DFT results

With r2SCAN+rVV10, we obtain for the W/o-Hf0.5Zr0.5O2/W stack in short circuit ((001)-oriented Pca2_1 film, (110)-oriented metal) (8 cation planes thick, ordered alloy, bcc W strained to fit the film, abrupt single-domain model, polarization counted from cubic fluorite, with Ti in place of the metal of the electrode's first plane at its top interface, polarized away from the top interface) (remark: not checked against measurements) a shift of the top interface's electron barrier from the unmodified interface's of -0.40 eV.